When LaMg3 (P6_3/mmc) is calculated with r2SCAN meta-GGA, the unscreened Drude ħω_p is 2.53 eV, the unscreened plasma energy (minimum over polarisation directions) is 2.36 eV, the first (lowest) plasmon energy is 10.73 eV, the plasmonic FOM (−Re ε/Im ε) at 633 nm is 0.45, the α_s (opaque sample) is 38 % and the visible transmittance T_vis at a film thickness of 10 nm is 27 %. We ran r²SCAN+rVV10 on Ba4Pd (I4/mmm) and found that its unscreened Drude ħω_p is 2.02 eV, its unscreened plasma energy (minimum over polarisation directions) is 1.82 eV, its first (lowest) plasmon energy is 4.84 eV, its optical transparency window width ΔE above the plasmon is 0.00 eV, its plasmonic FOM (−Re ε/Im ε) at 633 nm is 0.59 and its α_s (opaque sample) is 46 %. When Ag2InGa (R3m) is calculated with r2SCAN meta-GGA, the unscreened Drude ħω_p is 8.32 eV, the unscreened plasma energy (minimum over polarisation directions) is 7.48 eV, the first (lowest) plasmon energy is 10.25 eV, the plasmonic FOM (−Re ε/Im ε) at 633 nm is 1.4, the α_s (opaque sample) is 17 % and the visible transmittance T_vis at a film thickness of 10 nm is 20 %. We ran r2SCAN meta-GGA on CaGa2Al2 (I4/mmm) and found that its unscreened Drude ħω_p is 4.66 eV, its unscreened plasma energy (minimum over polarisation directions) is 3.20 eV, its first (lowest) plasmon energy is 13.94 eV, its α_s (opaque sample) is 42 %, its visible transmittance T_vis at a film thickness of 10 nm is 12 % and its energy width ΔE of the hyperbolic window is 0.36 eV. We ran r2SCAN meta-GGA on Ag4ZnIn2 (C2/m) and found that its unscreened Drude ħω_p is 6.79 eV, its unscreened plasma energy (minimum over polarisation directions) is 5.63 eV, its first (lowest) plasmon energy is 10.22 eV, its plasmonic FOM (−Re ε/Im ε) at 633 nm is 1.0, its α_s (opaque sample) is 21 % and its visible transmittance T_vis at a film thickness of 10 nm is 21 %. We ran r2SCAN meta-GGA on Ta3Al3B (Fd-3m) and found that its unscreened Drude ħω_p is 2.30 eV, its first (lowest) plasmon energy is 19.70 eV, its α_s (opaque sample) is 44 %, its visible transmittance T_vis at a film thickness of 10 nm is 21 % and its average interband dielectric loss factor ε″ over the 800–2500 nm band is 44. When RhPt3Sn2 (Pmc2_1) is calculated with r2SCAN meta-GGA, the unscreened Drude ħω_p is 3.55 eV, the unscreened plasma energy (minimum over polarisation directions) is 2.76 eV, the plasmonic FOM (−Re ε/Im ε) at 633 nm is 0.11, the α_s (opaque sample) is 41 %, the visible transmittance T_vis at a film thickness of 10 nm is 23 % and the energy width ΔE of the hyperbolic window is 0.00 eV. We ran r2SCAN meta-GGA on La3Ir4P4 (Immm) and found that its unscreened Drude ħω_p is 2.25 eV, its unscreened plasma energy (minimum over polarisation directions) is 1.78 eV, its first (lowest) plasmon energy is 15.96 eV, its α_s (opaque sample) is 54 %, its visible transmittance T_vis at a film thickness of 10 nm is 25 % and its energy width ΔE of the hyperbolic window is 0.00 eV. When ScAu2 (I4/mmm) is calculated with r2SCAN meta-GGA, the unscreened Drude ħω_p is 4.61 eV, the unscreened plasma energy (minimum over polarisation directions) is 4.17 eV, the first (lowest) plasmon energy is 11.41 eV, the α_s (opaque sample) is 51 %, the visible transmittance T_vis at a film thickness of 10 nm is 20 % and the energy width ΔE of the hyperbolic window is 0.00 eV. When Sc3Au4Zn2 (Amm2) is calculated with r2SCAN meta-GGA, the unscreened Drude ħω_p is 3.48 eV, the unscreened plasma energy (minimum over polarisation directions) is 2.79 eV, the first (lowest) plasmon energy is 11.92 eV, the plasmonic FOM (−Re ε/Im ε) at 633 nm is 0.27, the α_s (opaque sample) is 39 % and the visible transmittance T_vis at a film thickness of 10 nm is 27 %. We ran r2SCAN meta-GGA on Mg2Ag6Ga (P4_2/mnm) and found that its unscreened Drude ħω_p is 6.38 eV, its unscreened plasma energy (minimum over polarisation directions) is 5.93 eV, its first (lowest) plasmon energy is 8.07 eV, its plasmonic FOM (−Re ε/Im ε) at 633 nm is 1.3, its α_s (opaque sample) is 21 % and its visible transmittance T_vis at a film thickness of 10 nm is 30 %. We ran r2SCAN meta-GGA on Mg4AgAl (I422) and found that its unscreened Drude ħω_p is 6.34 eV, its unscreened plasma energy (minimum over polarisation directions) is 6.07 eV, its first (lowest) plasmon energy is 11.06 eV, its plasmonic FOM (−Re ε/Im ε) at 633 nm is 1.5, its α_s (opaque sample) is 18 % and its visible transmittance T_vis at a film thickness of 10 nm is 21 %.